{"compound": "orthorhombic copper germanide (100) covered by fcc copper(111)", "method": "r²SCAN+rVV10", "work of separation [J/m²]": 3.19, "shortest distance across [Å]": 2.52, "contact potential [eV]": -0.190}
{"compound": "Fm-3m HfO2(111) on Fm-3m Rb2PtCl6(111)", "method": "r²SCAN+rVV10", "work of separation [J/m²]": 0.361, "shortest distance across [Å]": 3.26, "interface dipole [eV]": 0.651}
{"compound": "hexagonal SrNiO3", "space_group": "P63/mmc", "method": "DFT-HSE06", "theoretical band gap [eV]": 3.04}
{"compound": "Cmcm YGe3(021) on F-43m SiGe(110)", "method": "r²SCAN+rVV10", "shortest distance across [Å]": 2.36, "interface dipole [eV]": -0.0333}
{"compound": "rhombohedral cadmium cyanamide (11-20) covered by cubic zinc sulfide (110), fit 2", "method": "r²SCAN+rVV10", "work of separation [J/m²]": 0.646, "shortest distance across [Å]": 2.02, "interface dipole [eV]": 1.15}
{"compound": "rhenium(0001) on a Ta-terminated tantalum nitride (10−11) (tungsten carbide type) substrate", "method": "r²SCAN+rVV10", "work of separation [J/m²]": 4.60, "work of adhesion (at most twice the metal's surface energy) [J/m²]": 4.60, "contact angle [degrees]": 64.2, "spacing [Å]": 2.35}
{"compound": "zinc-blende aluminum antimonide (111)B/orthorhombic SrCaSi(100) interface, fit 2", "method": "r²SCAN+rVV10 with HSE06 band edges", "valence offset (film less substrate) [eV]": -0.414, "conduction offset (film less substrate) [eV]": 0.299}
{"compound": "P63mc ZnO(0001)A on Fm-3m CeO2(111)", "method": "r²SCAN+rVV10", "work of separation [J/m²]": 1.34, "shortest distance across [Å]": 1.99, "interface dipole [eV]": 0.464}